DFT results

Y4TiRh5 (P4/mmm, #123); r²SCAN; hyperbolic spectral bandwidth Δ(ħω) 0.00 eV; mean imaginary part of the interband dielectric function from 800 to 2500 nm 43